## a free-standing (111) film of 6 cation layers cut from monoclinic (P21/c) Hf0.5Zr0.5O2, Hf and Zr in alternate planes, bare, doped with 1 Si for Hf per 49 Å² cell, dopants in the outermost cation layer
LDA on r2SCAN+rVV10 geometries results
remark: not checked against measurements; includes a lasting rearrangement of the host
energy of solution of silicon from α-cristobalite, releasing monoclinic HfO2: 0.099 eV per Si
E_vac offset change vs. undoped film (dopant-side face − far face): 0.30 eV